Computed values

r2SCAN run on Nb2MoSi2 in C2/m finished: ρ = 7.11 g cm⁻³, E_compound − E_competing phases = 204 meV atom⁻¹, E_coh = 5.98 eV atom⁻¹, total density of states (TDOS) at E_F = 0.69 per eV per atom
r2SCAN+rVV10 run on Tl₂Sb₂S in #157 finished: ρ = 7.17 g cm⁻³, E_compound − E_competing phases = 28 meV atom⁻¹, E_coh = 2.90 eV atom⁻¹
r2SCAN run on InPbSeI in #186 finished: ρ = 6.23 g cm⁻³, E_compound − E_competing phases = 61 meV atom⁻¹, E_coh = 2.82 eV atom⁻¹
r2SCAN+rVV10 run on CaRuGe in P4/nmm finished: ρ = 5.82 g cm⁻³, E_compound − E_competing phases = -38 meV atom⁻¹, E_coh = 4.91 eV atom⁻¹, total density of states (TDOS) at E_F = 0.35 per eV per atom
LDA run on BiPdSb in #139 finished: ρ = 10.07 g cm⁻³, total density of states (TDOS) at E_F = 0.51 per eV per atom
r2SCAN run on PtBeSi in P4/nmm finished: ρ = 8.99 g cm⁻³, E_coh = 5.11 eV atom⁻¹, total density of states (TDOS) at E_F = 0.375 per eV per atom
r2SCAN+rVV10 run on hafnium silicon telluride (HfSiTe) in #129 finished: ρ = 8.35 g cm⁻³, E_compound − E_competing phases = -23 meV atom⁻¹, E_coh = 5.48 eV atom⁻¹, total density of states (TDOS) at E_F = 0.21 per eV per atom [measured: density 8.47 g/cm³ (calculated from lattice parameters)]
r2SCAN run on CrVO4-type indium phosphate finished: ρ = 4.78 g cm⁻³, E_coh = 5.11 eV atom⁻¹ [measured: density 4.9 g/cm³ (orthorhombic, 298 K)]
r2SCAN run on TcH in #225 finished: ρ = 10.27 g cm⁻³, E_compound − E_competing phases = 75 meV atom⁻¹, total density of states (TDOS) at E_F = 0.42 per eV per atom
r2SCAN+rVV10 run on ZnBa₂Se₃ in #36 finished: ρ = 5.37 g cm⁻³, E_coh = 4.21 eV atom⁻¹
r2SCAN+rVV10 run on AlIn₃TeSe₅ in #6 finished: ρ = 5.44 g cm⁻³, E_coh = 3.43 eV atom⁻¹
r2SCAN run on Al₂Ra₃Si₂ in #71 finished: ρ = 5.53 g cm⁻³, E_compound − E_competing phases = -17 meV atom⁻¹, E_coh = 3.30 eV atom⁻¹, total density of states (TDOS) at E_F = 0.46 per eV per atom
PBE run on GaInLi₂ in #216 finished: ρ = 4.59 g cm⁻³, E_compound − E_competing phases = 26 meV atom⁻¹, E_coh = 2.32 eV atom⁻¹, total density of states (TDOS) at E_F = 0.17 per eV per atom
r2SCAN+rVV10 run on calcium metaborate (CaB₂O₄) in #5 finished: ρ = 2.77 g cm⁻³, E_compound − E_competing phases = 35 meV atom⁻¹, E_coh = 6.69 eV atom⁻¹ [measured: CaB2O4 (calciborite, Pccn): density 2.88 g/cm³ (measured specific gravity)]
r2SCAN+rVV10 run on CsI₂F in #123 finished: ρ = 4.54 g cm⁻³, E_compound − E_competing phases = 26 meV atom⁻¹, E_coh = 2.62 eV atom⁻¹
PBEsol run on ZnIr₄B₃ in #47 finished: ρ = 15.32 g cm⁻³, total density of states (TDOS) at E_F = 0.31 per eV per atom
r2SCAN+rVV10 run on RbTl₃Te₂O₆ in #4 finished: ρ = 7.20 g cm⁻³, E_compound − E_competing phases = 24 meV atom⁻¹, E_coh = 3.65 eV atom⁻¹
r2SCAN run on rock-salt calcium sulfide finished: ρ = 2.60 g cm⁻³, E_compound − E_competing phases = -399 meV atom⁻¹, E_coh = 4.98 eV atom⁻¹ [measured: density 2.6 g/cm³ (cubic), cohesive energy 4.859 eV per atom (experimental atomization energy per formula unit)]
r2SCAN run on lithium bifluoride (LiHF₂) in #166 finished: ρ = 2.30 g cm⁻³, E_compound − E_competing phases = -34 meV atom⁻¹, E_coh = 3.88 eV atom⁻¹ [measured: density 2.22 g/cm³]
r2SCAN run on Cu₃Ca₂NaSb₃ in #182 finished: ρ = 5.15 g cm⁻³, E_compound − E_competing phases = 17 meV atom⁻¹, E_coh = 3.34 eV atom⁻¹, total density of states (TDOS) at E_F = 0.19 per eV per atom
r2SCAN+rVV10 run on HfGeAs2Te6 in Cm, no spin finished: ρ = 6.48 g cm⁻³, E_coh = 3.47 eV atom⁻¹
r2SCAN run on Cu₂ThSi₂ in #139 finished: ρ = 8.35 g cm⁻³, E_coh = 5.21 eV atom⁻¹, total density of states (TDOS) at E_F = 0.266 per eV per atom
r2SCAN run on Mg₃Se₈ in #148 finished: ρ = 4.47 g cm⁻³, E_compound − E_competing phases = 147 meV atom⁻¹, E_coh = 2.97 eV atom⁻¹, total density of states (TDOS) at E_F = 0.48 per eV per atom
PBEsol run on tetragonal Ni₂BaP₄ finished: ρ = 5.23 g cm⁻³, total density of states (TDOS) at E_F = 0.36 per eV per atom
PBEsol run on La2ReC2 in Pnma finished: ρ = 8.71 g cm⁻³, total density of states (TDOS) at E_F = 0.43 per eV per atom
r2SCAN+rVV10 run on cadmium gallium telluride (CdGa₂Te₄) in #111 finished: ρ = 5.65 g cm⁻³, E_coh = 2.91 eV atom⁻¹ [measured: CdGa2Te4 (thiogallate type, I-4): density 5.63 g/cm³ (directly measured density)]
r2SCAN run on PbThV2O8 in I-4m2 finished: ρ = 6.16 g cm⁻³, E_compound − E_competing phases = -26 meV atom⁻¹, E_coh = 6.22 eV atom⁻¹
r2SCAN run on Zn₂Mo in #63 finished: ρ = 8.62 g cm⁻³, E_compound − E_competing phases = 199 meV atom⁻¹, E_coh = 2.71 eV atom⁻¹, total density of states (TDOS) at E_F = 0.30 per eV per atom
r2SCAN run on B2 ZnTi in #221 finished: ρ = 6.18 g cm⁻³, E_compound − E_competing phases = 33 meV atom⁻¹, E_coh = 3.31 eV atom⁻¹, total density of states (TDOS) at E_F = 0.23 per eV per atom
r2SCAN run on LaHO in F-43m finished: ρ = 5.67 g cm⁻³, E_compound − E_competing phases = -52 meV atom⁻¹, E_coh = 5.44 eV atom⁻¹
vdW-DF3-opt2 run on NbSiTe in P4/nmm finished: ρ = 6.61 g cm⁻³, E_compound − E_competing phases = 35 meV atom⁻¹, total density of states (TDOS) at E_F = 0.49 per eV per atom
r2SCAN run on BiCsGe₂O₆ in #6 finished: ρ = 5.49 g cm⁻³, E_compound − E_competing phases = 107 meV atom⁻¹, E_coh = 4.43 eV atom⁻¹